Simulation summary

Formula; Method; Al-C distance (reacting bond in the first reactant) [Å]; Al-C Mayer bond order (reacting bond in the first reactant); Hirshfeld charge on the Al in the first reactant [e]; H-F distance (reacting bond in the second reactant) [Å]; H-F Mayer bond order (reacting bond in the second reactant)
Al(C₂H₅)₂F + HF → Al(C₂H₅)F₂ + C₂H₆ (gas-phase protonolysis); ωB97X-D3(BJ); 1.95; 1.04; 0.63; 0.93; 0.97